Calculations on one Ir atom adsorbed on (2×1)-O/Mo(110) with 1/2 ML O at 3-fold hollow sites with RPBE (remark: the same calculation in r2SCAN+rVV10 missed its lab check on metal adatoms; the adatom is metastable, as it's lower once it enters or rearranges the surface) yield an adatom adsorption energy, E_ads = E(slab+atom) − E(slab) − E(atom) of -4.993 eV.
With r²SCAN, we obtain for Nb4V2Si5 in Ibam (after r2SCAN structural relaxation, unit cell with c < a < b) a specific Sharvin conductance, (001) plane of 0.419 ×10¹⁵ S/m², a specific Sharvin conductance, (100) plane of 0.378 ×10¹⁵ S/m², a specific Sharvin conductance, (010) plane of 0.280 ×10¹⁵ S/m², a specific Sharvin conductance, (110) plane of 0.367 ×10¹⁵ S/m², a specific Sharvin conductance, (101) plane of 0.425 ×10¹⁵ S/m² and a specific Sharvin conductance, (011) plane of 0.416 ×10¹⁵ S/m².
Calculations on the aqueous Si(OH)3-OSiF3 + HF + H3O⁺ reaction (Si–O cleavage, SiO2 cluster model) (3 additional explicit water molecules, 1 M preassociated etchant, associative pathway) with ωB97M-V/SMD//B3LYP-D4 (remark: this method missed its lab check) yield an electronic energy of the entrance-channel complex relative to the separated-reactant asymptote of -45.5 kJ mol⁻¹, an electronic energy of TS1 (Si–F bond formation and H transfer) relative to the separated reactants of -27.1 kJ mol⁻¹, a ΔE_elec of the intermediate (adduct) vs. separated reactants of -58.3 kJ mol⁻¹, an electronic energy of TS2 (Si-O bond cleavage and H transfer) relative to the separated reactants of -35.4 kJ mol⁻¹ and a product complex (PC) electronic energy relative to infinitely separated reactants of -59.4 kJ mol⁻¹.
Calculations on random vacancies on the Si sublattice of Rh2Si in Pnma (defect-to-lattice-site ratio 6.2:100, corresponding to 19% of the silicon positions) with GGA-PBEsol (remark: the perfect host distorts too) yield a density of states at the Fermi level of 0.74 states/(eV atom).
Calculations on OH⁻-mediated Ge–Si bond scission in the SiGe model cluster Ge(SiH3)3-SiH3 in water (3 more waters included explicitly, 1 mol dm⁻³ etchant, proceeds directly with no adduct) with ωB97M-V/SMD//B3LYP-D4 (remark: this method missed its lab check) yield an electronic energy of the entrance-channel complex relative to the separated-reactant asymptote of -22.2 kJ mol⁻¹, an electronic energy of the first transition state relative to the separated reactants (Ge-O forms and Ge-Si breaks) of 62.0 kJ/mol, an electronic energy of the post-cleavage intermediate (new group on the central atom) minus the sum of the electronic energies of the isolated reactants of 60.6 kJ mol⁻¹, an electronic energy of TS2 (H transfer) relative to the separated reactants of 84.5 kJ mol⁻¹ and a product complex (PC) electronic energy relative to infinitely separated reactants of -8.3 kJ mol⁻¹.
Calculations on V_O near the orthorhombic Hf0.5Zr0.5O2(100)/amorphous SiO2 interface (interface 2, 5.7 Å deep in orthorhombic Hf0.5Zr0.5O2, 2 bonds to Hf and 1 to Zr) with r²SCAN (remark: one site in one model; the defect moves or rebonds away from this site; the same calculation in HSE06 missed its lab check) yield an E_t − E_V (+2/0, o-Hf0.5Zr0.5O2) of 3.82 eV.
Calculations on a Zn atom (bonded to 4 O; 3.86 Å from the defect) at interstitial H (charge -1; as a hydroxyl; nearest metals Zn at 2.6 Å, In at 2.6 Å, In at 2.7 Å, Ga at 3.0 Å and Ga at 3.1 Å) in In-Ga-Zn oxide (amorphous, 1:3:2 metal atomic ratio) with LAK on r2SCAN geometries (remark: such values missed their lab check; a learned potential made the glass; metals trap two of the electrons, and in HSE06 such forms are almost never as stable as charge +1; the sign means little, as η is near 1) yield a ⁶⁷Zn quadrupole coupling constant (C_Q) of 9.7 MHz.
With B3LYP-D4/C-PCM, we obtain for the first transition state in the aqueous cleavage of the Si-Br bond of Si(SiH3)3-Br (a cluster model of silicon after a halogen's etch) by HF (3 further explicit waters, etchant at 1 mol/L, associative path; at this point: Si-F forms and 2 H transfers) a distance between the central Si and the leaving Br of 2.398 Å, an imaginary frequency magnitude of 141 cm-1, a d(Si–F) of the forming bond of 2.476 Å and an attack angle relative to the bond to the leaving group of 178 °.
With r2SCAN-D4//ωB97X-D3(BJ), we obtain for gaseous Ge(vinyl)⁻ (triplet, anion of: vinylgermanium) (remark: the singlet is spin-contaminated, so the true gap is probably about twice this) a singlet energy relative to the triplet (without ZPE) of 0.17 eV.
With harmonic transition-state theory on r2SCAN+rVV10//rev-vdW-DF2, we obtain for the elementary step CH3C(CH)CH2* + * → CH3C(C)CH2* + H* on Al3Ta(110) with Al termination (remark: the same calculation in rev-vdW-DF2 missed its lab check on barriers) a log10 k_f(200 °C) in s⁻¹ of 6.3, a log10 k_f(300 °C) in s⁻¹ of 7.5, a log10 k_f(400 °C) in s⁻¹ of 8.4 and a log₁₀(k_−1/s⁻¹), reverse step, per site with θ = 1 for each reacting adsorbate, T = 300 °C of 10.2.
Calculations on a Zn atom (bonded to 4 O; 2.84 Å from the defect) at an O vacancy (charge +2; the missing O was bonded to 2 Ga and 2 Zn; nearest metals Ga at 1.8 Å, Ga at 2.4 Å, Zn at 2.5 Å, Zn at 2.8 Å and Zn at 2.8 Å) in a-GaZnO (Ga:Zn = 1:1) with HSE06 on r2SCAN geometries (remark: such values missed their lab check; a learned potential made the glass; includes a lasting rearrangement of the glass) yield a ⁶⁷Zn quadrupole coupling constant (C_Q) of -26.7 MHz.
Calculations on O vacancy in a-InGaZnO4 (S7 (168-atom structural model)) with DD-PBE0 (remark: a learned potential made the glass; not checked against measurements; corrected for the glass's own relaxation) yield an effective long-range hopping barrier with the deepest site as energy zero, charge +2 of 1.57 eV.
Calculations on the etch step (*Si)2(*SiH)CH + HCl(g) → (*Si)2CH2 + *SiHCl (HCl breaking the C-Si dimer bond; C in place of the reacting Si atom) on Si(100)-(2×1), with one H on each dimer atom (1.18 nm² cell) with r2SCAN+rVV10 (remark: this method missed its lab check on barriers) yield an energy barrier from the adsorbed reactants to the transition state of 1.70 eV, a transition-state energy relative to the separated reactants of 1.46 eV, a reverse activation barrier of 3.31 eV and an overall barrier height (largest energy of any state relative to any preceding state) of 1.70 eV.
Calculations on the gas-phase reaction MoO2Br2 + cyclo[CH2SiH2CH2SiH2] → MoO2(CH2SiH2CH2SiH2Br)Br (second reactant: a molecular model of a carbosilane ring of two Si; surface modeled: a low-k organosilicate) with ωB97M-V//ωB97X-D3(BJ) (remark: not checked against measurements; the new group bends back onto the metal, which a surface may not allow) yield an enthalpy change of the reaction at 298 K of -74.0 kJ mol⁻¹, a molar Gibbs energy change on reaction at 100 °C and a pressure of 1 bar of -11.7 kJ mol⁻¹, a molar Gibbs energy change on reaction at 200 °C and a pressure of 1 bar of 6.2 kJ mol⁻¹, a molar Gibbs energy change on reaction at 300 °C and a pressure of 1 bar of 24.1 kJ mol⁻¹ and a molar Gibbs energy change on reaction at 400 °C and a pressure of 1 bar of 42.0 kJ mol⁻¹.
Calculations on a Ti vacancy in a stack of amorphous HfO2 between TiN(001) electrodes with 5.2 more O per nm² (in the interfacial atomic layer of the electrode at interface 1, 5 N and 1 O nearest neighbours, areal density 8.6×10¹³ cm⁻²) with r²SCAN (remark: one site in one model; includes another atom's leaving its site) yield a shortest distance d(O–N) across the vacancy site of 2.94 Å.
With transition-state theory on rev-vdW-DF2//r2SCAN+rVV10, we obtain for the reaction Mo(PhEt)2 → C16H19Mo* + H* (by C-H scission; Mo(PhEt)2 = bis(ethylbenzene)molybdenum) on bare W(110) slab (1.13 nm² surface unit cell, gas-phase pressure of 10 Pa) (remark: this method missed its lab check on sticking probabilities; a lower, reacted state exists; a structure isn't fully relaxed; crowded by its periodic images) a log10 of the reaction probability at 250 °C of 0.0.
With B2GP-PLYP-D3(BJ)//ωB97X-D3(BJ), we obtain for dissociative attachment (e + SiI → Si + I⁻, gas phase) (remark: not checked against measurements) a thermodynamic threshold energy at 0 K of 0.11 eV.
Calculations on perovskite-type CaZrO3 ((001) film, -3% epitaxial strain, P21/m structure, pseudocubic cell with a ≤ b) with LDA (remark: the same calculation in r2SCAN+rVV10 missed its lab check; r2SCAN+rVV10 missed a lab check of how strain shifts anatase's soft mode) yield a wavenumber of the soft transverse optical phonon polarised along a of 224 cm-1, a soft phonon frequency for polarization along b of 67 cm-1, a frequency of the soft mode polarized along c of 114 cm-1, a ratio of the soft-mode dielectric strength to the ionic permittivity along a of 0.28, a Δε_soft/ε_ion along b of 0.61 and a relative contribution of the soft mode to the lattice dielectric constant along c of 0.38.
With r2SCAN+rVV10//rev-vdW-DF2, we obtain for the Si-terminated C49-TiSi2(021) slab (cell edges a < c < b) with adsorbed SiH2CH3 (remark: the same calculation in rev-vdW-DF2 missed its lab check) a formation energy w.r.t. CH4(g) + SiH4(g) + H2(g) of -0.88 eV.
With r2SCAN + Boltzmann transport with electron-phonon scattering, we obtain for half-Heusler MgPdSb (remark: this method missed its lab check on Hall coefficients for a constant mean free path) an ordinary low-field Hall coefficient R_H at 295 K (negative for electrons) of 2.04 ×10⁻¹⁰ m³/C and a phonon-limited Hall mobility μ_H at 295 K of 20 cm²/Vs.
With PBEsol on r2SCAN+rVV10 geometries, we obtain for a shorted FeCAP made of (001)-oriented Pca21 Hf0.5Zr0.5O2 and W(110) electrodes (8 cation planes thick, ordered alloy, bcc W strained to fit the film, abrupt single-domain model, polarization counted from cubic fluorite, with 1 O removed for each outermost cation at its top interface, polarized away from the top interface) (remark: not checked against measurements) a top-interface n-type SBH change from its stoichiometric value of -0.11 eV.
Calculations on an N atom (bonded to 3 H, and to Ti of the surface) of intact adsorbed NH3 on TiN(100) (clean surface) (coverage 0.86 × 10¹⁴ cm⁻²) with r2SCAN+rVV10 yield a r(N-H) of 1.01 Å, a N–Ti bond length to the surface of 2.28 Å and a vertical offset Δz from the highest non-H atom of the pre-adsorption surface of 2.2 Å.
With r2SCAN+rVV10, we obtain for polar orthorhombic (Pca2_1) Hf0.5Zr0.5O2, Al on 6.25% of cation sites, Y on 6.25% of cation sites, compensating O vacancies on 3.12% of O sites (σ = 0, single SQS configuration, Hf14Zr14Al2Y2O62) an average volume per cation of 33.44 Å^3 and a mean polar displacement of the anions from their fluorite sites of 0.236 Å.
With scalar-relativistic PBE0, we obtain for an isolated pair of neutral H and Ne atoms (lowest electronic state found, head-on collision, by centre-of-mass energy) (remark: not checked against measurements) a minimum approach distance at an energy of 1 eV of 1.417 Å, a minimum approach distance at an energy of 3 eV of 1.043 Å, a minimum approach distance at an energy of 10 eV of 0.667 Å, a minimum approach distance at an energy of 30 eV of 0.4728 Å, a minimum approach distance at an energy of 100 eV of 0.311 Å and a minimum approach distance at an energy of 300 eV of 0.1885 Å.